Relaxed structures from a DFT study of Mn on Ge's site at the 90° Shockley partial in Ge (Fd-3m)

They can include metastable forms and reference structures, such as a clean host or a free molecule. Learned potentials proposed many of the starting structures, and made any amorphous part.

The defect in the dipole's cell (Ge575Mn, net moment 3.2 μB), relaxed in r2SCAN:
576
Lattice="19.6782 -19.7375 0.0104 21.9969 19.7375 -0.0297 0 0 16.0607" pbc="T T T"
Ge 20.514 -16.854 0.012
Ge 22.794 -16.017 0.012
Ge 15.727 -13.567 0.028
Ge 22.694 -13.557 0.009
Ge 18.045 -12.739 0.015
Ge 24.974 -12.692 0.006
Ge 10.999 -10.286 0.011
Ge 18.019 -10.268 0.011
Ge 24.946 -10.248 0.002
Ge 20.34 -9.449 0.006
Ge 20.372 -6.985 0.007
Ge 27.267 -6.991 -0.006
Ge 15.729 -6.158 0.002
Ge 22.695 -6.162 0.002
Ge 29.575 -6.189 0.016
Ge 8.613 -6.142 0.009
Ge 15.832 -3.688 0.002
Ge 22.8 -3.699 0.003
Ge 29.61 -3.743 0.026
Ge 3.833 -2.878 0.02
Ge 18.203 -2.878 0.001
Ge 25.13 -2.877 -0.007
Ge 18.52 -0.424 0.008
Ge 1.133 0.413 0.029
Ge 7.674 2.919 -0.006
Ge 21.149 2.871 0
Ge 14.357 3.02 0.016
Ge 23.495 3.7 -0.002
Ge 16.66 3.765 0.002
Ge 30.665 6.074 0.024
Ge 16.722 6.202 0.006
Ge 23.612 6.163 -0.002
Ge 19.028 7.005 -0.002
Ge 25.955 6.971 0.002
Ge 33.011 6.955 0.032
Ge 25.987 9.442 -0.003
Ge 12.158 9.46 -0.014
Ge 19.05 9.455 0.001
Ge 14.459 10.255 0.022
Ge 21.355 10.277 -0.007
Ge 28.32 10.258 0.01
Ge 21.32 12.736 -0.01
Ge 28.292 12.737 -0.005
Ge 16.721 13.506 -0.016
Ge 23.625 13.561 -0.011
Ge 23.527 16.023 -0.014
Ge 18.906 16.815 -0.017
Ge 3.497 -0.414 0.08
Ge 7.95 0.45 0.071
Ge 35.606 2.784 0.083
Ge 30.586 3.563 0.085
Ge 14.432 12.689 0.056
Ge 31.918 -2.969 0.154
Ge 13.924 0.642 0.274
Ge 32.477 -0.626 0.703
Ge 11.603 0.649 1.304
Ge 34.812 -0.619 1.72
Ge 11.042 3.002 1.841
Ge 12.197 -6.084 1.944
Ge 12.232 -3.578 1.875
Ge 24.335 0.407 1.937
Ge 8.717 7.07 1.937
Ge 17.066 -16.852 2.015
Ge 19.355 -16.017 2.022
Ge 19.233 -13.557 2.017
Ge 26.124 -13.524 1.998
Ge 14.471 -12.777 2.019
Ge 21.535 -12.732 2.014
Ge 14.514 -10.289 2.01
Ge 21.499 -10.274 2.011
Ge 28.376 -10.245 1.981
Ge 16.842 -9.45 2.019
Ge 30.691 -9.491 2.001
Ge 9.839 -9.431 2.027
Ge 23.801 -9.441 2.011
Ge 30.682 -7.072 2.008
Ge 16.879 -6.973 2.021
Ge 23.827 -6.99 2.01
Ge 9.841 -6.924 2.013
Ge 19.22 -6.163 2.016
Ge 26.134 -6.176 2.002
Ge 5.036 -3.689 2.034
Ge 19.327 -3.696 2.02
Ge 26.22 -3.726 2.004
Ge 35.22 -3.011 2.006
Ge 21.674 -2.872 2.008
Ge 28.526 -2.93 2.039
Ge 7.357 -2.826 2.043
Ge 14.676 -2.816 1.987
Ge 28.77 -0.481 1.96
Ge 21.965 -0.416 1.99
Ge 17.489 0.423 2.038
Ge 39.379 0.415 1.983
Ge 4.269 2.888 2.014
Ge 17.717 2.881 2.015
Ge 24.652 2.862 1.994
Mn 34.095 3.48 1.967
Ge 27.042 3.642 1.99
Ge 20.038 3.704 2.01
Ge 6.513 3.771 1.98
Ge 13.272 3.898 1.997
Ge 34.168 6.008 2.006
Ge 27.132 6.125 1.997
Ge 20.148 6.163 2.007
Ge 13.299 6.304 2.01
Ge 29.495 6.916 2.038
Ge 15.61 7.034 2.014
Ge 22.468 6.991 2.005
Ge 29.51 9.422 2.015
Ge 15.612 9.463 2.025
Ge 22.504 9.455 2.005
Ge 17.906 10.278 2.008
Ge 24.826 10.277 2.003
Ge 17.867 12.724 2.006
Ge 24.799 12.745 2.001
Ge 20.158 13.545 2
Ge 27.119 13.579 2.003
Ge 20.059 15.995 1.992
Ge 22.336 16.843 1.992
Ge 22.022 19.307 2
Ge 32.97 -6.276 2.1
Ge 15.176 -0.384 2.085
Ge 4.672 0.435 2.087
Ge 31.693 2.706 2.133
Ge 32.953 -3.851 2.159
Ge 7.084 -0.355 2.196
Ge 31.028 0.348 2.407
Ge 11.74 -0.357 3.607
Ge 35.796 0.359 3.826
Ge 11.129 -2.765 3.91
Ge 38.188 -0.451 3.933
Ge 27.649 0.379 3.941
Ge 35.547 2.827 3.901
Ge 9.889 3.856 3.862
Ge 9.872 6.279 3.922
Ge 20.523 -16.85 4.03
Ge 22.8 -16.009 4.032
Ge 15.723 -13.581 4.004
Ge 22.69 -13.557 4.022
Ge 18.042 -12.75 4.021
Ge 24.978 -12.727 4.016
Ge 10.997 -10.289 4.038
Ge 18.02 -10.28 4.018
Ge 24.937 -10.282 4.014
Ge 20.34 -9.459 4.018
Ge 27.23 -9.465 3.997
Ge 13.331 -9.428 4.006
Ge 20.374 -6.995 4.018
Ge 27.231 -7.037 4.008
Ge 13.35 -6.924 3.987
Ge 29.541 -6.305 4.012
Ge 22.692 -6.166 4.016
Ge 8.683 -6.054 4.032
Ge 15.711 -6.129 4.026
Ge 29.565 -3.9 4.024
Ge 36.333 -3.772 4.037
Ge 22.797 -3.707 4.013
Ge 15.787 -3.647 4.035
Ge 8.669 -3.533 4.025
Ge 3.804 -2.888 4.032
Ge 18.18 -2.862 4.029
Ge 25.116 -2.885 4.008
Ge 3.478 -0.423 4.037
Ge 25.34 -0.427 3.987
Ge 1.153 0.423 4.011
Ge 20.87 0.416 4.034
Ge 14.293 2.909 3.981
Ge 21.162 2.872 4.015
Ge 7.623 3.018 4.014
Ge 16.605 3.711 4.018
Ge 23.509 3.697 4.004
Ge 37.841 3.681 3.996
Ge 16.7 6.166 4.02
Ge 23.624 6.166 4.008
Ge 19.01 6.982 4.013
Ge 25.97 6.977 4.002
Ge 33.005 6.95 3.98
Ge 12.161 7.073 4.014
Ge 19.039 9.435 4.011
Ge 12.152 9.492 4.021
Ge 26.006 9.458 4.005
Ge 14.467 10.246 4.04
Ge 21.344 10.266 4.013
Ge 28.344 10.292 4.013
Ge 21.31 12.724 4.01
Ge 28.34 12.79 4.006
Ge 16.72 13.523 4.023
Ge 23.613 13.551 4.006
Ge 23.506 16.009 4
Ge 18.907 16.835 3.995
Ge 18.499 -0.408 4.087
Ge 14.033 0.446 4.064
Ge 28.129 2.816 4.052
Ge 30.555 3.553 4.12
Ge 30.655 6.067 4.073
Ge 14.448 12.669 4.073
Ge 31.795 -3.002 4.181
Ge 8.049 0.629 4.299
Ge 31.224 -0.65 4.704
Ge 10.36 0.64 5.341
Ge 28.91 -0.646 5.748
Ge 34.891 -0.445 5.939
Ge 39.359 0.406 5.939
Ge 10.924 2.982 5.87
Ge 17.043 -16.864 6.035
Ge 19.339 -16.026 6.039
Ge 19.222 -13.564 6.031
Ge 26.123 -13.508 6.038
Ge 14.548 -12.749 6.017
Ge 21.527 -12.741 6.032
Ge 14.522 -10.268 6.01
Ge 21.49 -10.282 6.029
Ge 28.384 -10.255 6
Ge 23.793 -9.457 6.022
Ge 30.685 -9.459 6.037
Ge 9.834 -9.432 6.042
Ge 16.855 -9.449 6.023
Ge 16.887 -6.978 6.022
Ge 23.813 -7.008 6.024
Ge 30.678 -7.038 6.043
Ge 9.84 -6.93 6.04
Ge 19.228 -6.168 6.024
Ge 26.118 -6.204 6.017
Ge 12.191 -6.091 6.01
Ge 26.178 -3.768 6.02
Ge 5.018 -3.71 6.029
Ge 19.338 -3.705 6.024
Ge 12.22 -3.588 5.985
Ge 28.48 -3.023 6.007
Ge 21.684 -2.875 6.023
Ge 35.168 -2.917 6.021
Ge 7.319 -2.821 6.021
Ge 21.979 -0.421 6.036
Ge 24.311 0.42 6.017
Ge 4.274 2.902 6.029
Ge 17.703 2.874 6.029
Ge 24.618 2.875 6.03
Ge 13.233 3.744 5.997
Ge 20.034 3.696 6.02
Ge 26.982 3.685 6.03
Ge 34.316 3.664 5.96
Ge 6.524 3.795 6.043
Ge 34.219 6.145 5.991
Ge 13.267 6.19 6.006
Ge 20.145 6.16 6.021
Ge 27.112 6.155 6.023
Ge 8.733 7.049 5.957
Ge 15.575 6.99 6.028
Ge 22.47 6.981 6.016
Ge 29.471 6.956 6.043
Ge 15.595 9.432 6.044
Ge 22.503 9.445 6.018
Ge 29.5 9.448 6.03
Ge 17.897 10.247 6.02
Ge 24.825 10.263 6.015
Ge 17.87 12.691 6.016
Ge 24.793 12.732 6.011
Ge 20.152 13.552 6.015
Ge 27.111 13.56 6.012
Ge 20.06 16.011 6.01
Ge 22.343 16.849 6.008
Ge 22.043 19.318 5.983
Ge 32.979 -6.265 6.086
Ge 32.95 -3.842 6.138
Ge 14.631 -2.814 6.068
Ge 6.804 -0.383 6.129
Ge 4.502 0.433 6.069
Ge 17.317 0.429 6.096
Ge 31.978 2.81 6.104
Ge 14.892 -0.346 6.203
Ge 32.608 0.396 6.414
Ge 10.228 -0.389 7.62
Ge 10.852 -2.802 7.917
Ge 27.946 0.346 7.851
Ge 36.037 0.384 7.916
Ge 9.893 3.844 7.91
Ge 20.512 -16.853 8.049
Ge 22.794 -16.015 8.046
Ge 15.729 -13.564 8.036
Ge 22.694 -13.556 8.039
Ge 18.049 -12.739 8.042
Ge 24.974 -12.691 8.037
Ge 11.006 -10.3 8.045
Ge 18.017 -10.269 8.038
Ge 24.947 -10.247 8.033
Ge 13.343 -9.459 8.022
Ge 20.339 -9.45 8.037
Ge 27.249 -9.43 8.008
Ge 13.375 -6.969 8.001
Ge 20.372 -6.986 8.038
Ge 27.268 -6.99 8.024
Ge 15.728 -6.161 8.032
Ge 22.696 -6.162 8.033
Ge 29.576 -6.189 8.046
Ge 8.612 -6.139 8.044
Ge 36.319 -3.791 8.006
Ge 8.528 -3.664 8.031
Ge 15.831 -3.69 8.034
Ge 22.803 -3.699 8.035
Ge 18.202 -2.88 8.032
Ge 25.134 -2.876 8.025
Ge 18.518 -0.426 8.041
Ge 25.52 -0.43 7.958
Ge 38.341 -0.434 7.98
Ge 20.85 0.417 8.021
Ge 28.208 2.815 7.983
Ge 35.518 2.823 8.007
Ge 7.677 2.92 8.024
Ge 21.145 2.87 8.035
Ge 14.356 3.02 8.046
Ge 23.489 3.701 8.036
Ge 37.826 3.706 8.015
Ge 16.658 3.765 8.033
Ge 30.651 6.087 8.041
Ge 16.722 6.203 8.036
Ge 23.612 6.163 8.031
Ge 9.865 6.266 7.965
Ge 33.001 6.928 8.013
Ge 12.165 7.039 8.009
Ge 19.028 7.006 8.029
Ge 25.955 6.973 8.032
Ge 25.985 9.443 8.03
Ge 12.159 9.46 8.016
Ge 19.049 9.455 8.032
Ge 21.354 10.279 8.024
Ge 28.319 10.257 8.04
Ge 21.318 12.738 8.022
Ge 28.292 12.737 8.027
Ge 16.72 13.509 8.013
Ge 23.623 13.563 8.02
Ge 23.525 16.024 8.018
Ge 18.894 16.834 8.012
Ge 29.61 -3.743 8.054
Ge 3.831 -2.877 8.052
Ge 3.497 -0.412 8.113
Ge 1.132 0.415 8.062
Ge 7.952 0.451 8.102
Ge 30.627 3.584 8.059
Ge 14.459 10.256 8.053
Ge 14.432 12.69 8.086
Ge 31.92 -2.979 8.18
Ge 13.923 0.643 8.305
Ge 32.482 -0.633 8.7
Ge 11.603 0.65 9.335
Ge 34.793 -0.623 9.751
Ge 12.232 -3.58 9.906
Ge 11.043 3.003 9.871
Ge 19.23 -13.556 10.048
Ge 26.126 -13.523 10.028
Ge 14.503 -12.801 10.05
Ge 21.534 -12.732 10.044
Ge 14.498 -10.302 10.041
Ge 21.5 -10.272 10.041
Ge 28.378 -10.245 10.012
Ge 16.836 -9.466 10.049
Ge 30.692 -9.49 10.032
Ge 23.804 -9.437 10.042
Ge 30.683 -7.071 10.039
Ge 23.833 -6.984 10.04
Ge 9.844 -6.93 10.044
Ge 19.216 -6.171 10.047
Ge 26.143 -6.166 10.033
Ge 12.197 -6.086 9.974
Ge 26.236 -3.712 10.035
Ge 35.22 -3.014 10.037
Ge 21.673 -2.875 10.039
Ge 14.675 -2.817 10.018
Ge 21.966 -0.419 10.02
Ge 28.808 -0.445 9.99
Ge 24.338 0.406 9.967
Ge 39.365 0.418 10.015
Ge 4.275 2.889 10.043
Ge 17.712 2.881 10.046
Ge 24.658 2.861 10.025
Ge 34.169 3.53 10.03
Ge 27.057 3.643 10.021
Ge 20.031 3.705 10.041
Ge 6.518 3.772 10.009
Ge 13.272 3.898 10.027
Ge 27.132 6.126 10.028
Ge 34.156 6.052 10.027
Ge 20.147 6.163 10.037
Ge 13.299 6.304 10.041
Ge 15.609 7.035 10.044
Ge 22.467 6.993 10.035
Ge 8.718 7.071 9.968
Ge 29.51 9.423 10.046
Ge 22.502 9.456 10.035
Ge 17.905 10.28 10.038
Ge 24.824 10.278 10.033
Ge 17.865 12.726 10.035
Ge 24.798 12.746 10.031
Ge 20.154 13.555 10.03
Ge 27.118 13.578 10.034
Ge 20.05 16.008 10.021
Ge 22.331 16.847 10.022
Ge 22.016 19.311 10.031
Ge 17.038 -16.854 10.05
Ge 19.338 -16.016 10.053
Ge 9.842 -9.443 10.058
Ge 16.872 -6.985 10.052
Ge 32.971 -6.275 10.131
Ge 5.036 -3.689 10.064
Ge 19.324 -3.702 10.051
Ge 28.549 -2.908 10.072
Ge 7.356 -2.822 10.073
Ge 15.174 -0.385 10.115
Ge 4.673 0.436 10.118
Ge 17.486 0.423 10.069
Ge 31.706 2.768 10.146
Ge 29.496 6.918 10.07
Ge 15.612 9.464 10.056
Ge 32.952 -3.849 10.191
Ge 7.085 -0.352 10.226
Ge 31.104 0.356 10.446
Ge 11.74 -0.357 11.637
Ge 11.128 -2.765 11.94
Ge 35.759 0.354 11.862
Ge 9.89 3.856 11.893
Ge 24.978 -12.725 12.046
Ge 24.939 -10.28 12.044
Ge 20.339 -9.461 12.049
Ge 27.232 -9.462 12.027
Ge 13.333 -9.434 12.043
Ge 20.374 -6.997 12.048
Ge 27.234 -7.034 12.039
Ge 13.349 -6.928 12.017
Ge 29.544 -6.302 12.043
Ge 22.693 -6.165 12.046
Ge 22.8 -3.707 12.043
Ge 25.122 -2.883 12.038
Ge 25.35 -0.425 12.014
Ge 38.175 -0.437 11.969
Ge 1.153 0.424 12.039
Ge 27.665 0.384 11.97
Ge 35.482 2.824 12.032
Ge 14.292 2.909 12.012
Ge 21.159 2.871 12.041
Ge 7.625 3.019 12.045
Ge 16.603 3.712 12.048
Ge 23.506 3.697 12.029
Ge 37.809 3.682 12.027
Ge 23.625 6.166 12.036
Ge 9.873 6.279 11.952
Ge 19.009 6.983 12.042
Ge 25.971 6.978 12.033
Ge 12.161 7.073 12.045
Ge 19.039 9.436 12.041
Ge 26.005 9.458 12.034
Ge 21.343 10.267 12.041
Ge 28.344 10.291 12.045
Ge 21.309 12.726 12.037
Ge 28.34 12.789 12.035
Ge 23.612 13.552 12.035
Ge 23.505 16.01 12.028
Ge 18.9 16.846 12.029
Ge 20.526 -16.849 12.052
Ge 22.803 -16.007 12.056
Ge 15.722 -13.584 12.058
Ge 22.69 -13.556 12.052
Ge 18.044 -12.753 12.055
Ge 11.005 -10.31 12.064
Ge 18.017 -10.284 12.053
Ge 8.682 -6.053 12.059
Ge 15.71 -6.133 12.057
Ge 29.57 -3.896 12.057
Ge 36.331 -3.771 12.071
Ge 15.785 -3.65 12.064
Ge 8.669 -3.532 12.052
Ge 3.803 -2.888 12.06
Ge 18.179 -2.864 12.059
Ge 3.478 -0.423 12.065
Ge 18.497 -0.41 12.116
Ge 14.032 0.446 12.094
Ge 20.868 0.415 12.062
Ge 28.167 2.816 12.071
Ge 30.646 6.078 12.117
Ge 16.699 6.166 12.05
Ge 33.003 6.913 12.059
Ge 12.153 9.492 12.051
Ge 14.467 10.247 12.071
Ge 14.447 12.67 12.105
Ge 16.72 13.523 12.054
Ge 31.8 -2.997 12.216
Ge 30.619 3.574 12.198
Ge 8.05 0.63 12.33
Ge 31.242 -0.642 12.758
Ge 10.36 0.64 13.371
Ge 28.915 -0.64 13.785
Ge 10.923 2.982 13.901
Ge 14.523 -10.268 14.05
Ge 28.384 -10.256 14.03
Ge 26.12 -6.202 14.047
Ge 12.19 -6.091 14.04
Ge 12.219 -3.588 14.014
Ge 28.484 -3.019 14.039
Ge 7.319 -2.821 14.049
Ge 34.889 -0.458 13.986
Ge 24.312 0.421 14.042
Ge 39.359 0.405 13.973
Ge 24.622 2.875 14.046
Ge 13.232 3.744 14.028
Ge 20.034 3.697 14.048
Ge 26.989 3.683 14.045
Ge 13.267 6.19 14.037
Ge 20.145 6.16 14.049
Ge 8.732 7.048 13.986
Ge 22.47 6.981 14.045
Ge 22.503 9.445 14.046
Ge 17.897 10.246 14.05
Ge 24.825 10.263 14.044
Ge 17.87 12.69 14.046
Ge 24.793 12.731 14.04
Ge 20.153 13.549 14.042
Ge 27.111 13.56 14.041
Ge 20.062 16.007 14.035
Ge 22.344 16.848 14.037
Ge 22.044 19.316 14.009
Ge 17.052 -16.864 14.052
Ge 19.345 -16.026 14.056
Ge 19.222 -13.565 14.067
Ge 26.122 -13.508 14.068
Ge 14.549 -12.748 14.07
Ge 21.527 -12.741 14.062
Ge 21.491 -10.282 14.06
Ge 23.794 -9.456 14.051
Ge 30.684 -9.46 14.067
Ge 9.835 -9.435 14.067
Ge 16.855 -9.45 14.058
Ge 16.887 -6.979 14.053
Ge 23.815 -7.007 14.054
Ge 30.678 -7.039 14.074
Ge 9.84 -6.932 14.061
Ge 32.977 -6.265 14.119
Ge 19.228 -6.168 14.054
Ge 26.181 -3.765 14.05
Ge 5.018 -3.711 14.057
Ge 19.338 -3.705 14.053
Ge 21.684 -2.874 14.051
Ge 35.168 -2.925 14.057
Ge 14.63 -2.815 14.097
Ge 21.98 -0.421 14.062
Ge 4.502 0.432 14.097
Ge 17.317 0.429 14.125
Ge 4.274 2.901 14.056
Ge 17.703 2.874 14.058
Ge 34.335 3.657 14.128
Ge 6.524 3.794 14.072
Ge 34.224 6.138 14.079
Ge 27.114 6.153 14.053
Ge 15.574 6.99 14.059
Ge 29.473 6.955 14.097
Ge 15.595 9.431 14.075
Ge 29.5 9.446 14.061
Ge 32.948 -3.843 14.177
Ge 6.804 -0.383 14.158
Ge 14.892 -0.346 14.233
Ge 31.99 2.814 14.21
Ge 32.616 0.396 14.481
Ge 10.228 -0.389 15.65
Ge 10.852 -2.802 15.947
Ge 27.931 0.345 15.885
Ge 36.077 0.367 15.935
Ge 9.891 3.843 15.941
Ge 27.248 -9.431 16.038
Ge 13.376 -6.966 16.03
Ge 36.323 -3.796 16.041
Ge 38.36 -0.462 16.015
Ge 25.512 -0.432 15.985
Ge 20.852 0.418 16.049
Ge 28.184 2.815 16.006
Ge 37.864 3.698 16.032
Ge 9.865 6.265 15.996
Ge 12.164 7.038 16.039
Ge 13.341 -9.454 16.059
Ge 8.528 -3.666 16.058
